Calculated properties

## α-cristobalite SiO2(101) with 4.9 single silanols per nm², those unreacted O-H bonds that were held in place (3 per cell) around the step O-H* + MoCl5 → O-MoCl4* + HCl, 1.6 nm² cell
finite-field PBEsol results
remark: not checked against measurements; the product may have lower forms; each bond is taken as a local mode
summed infrared intensity of their stretches (after the step, field normal to the surface): 30 km/mol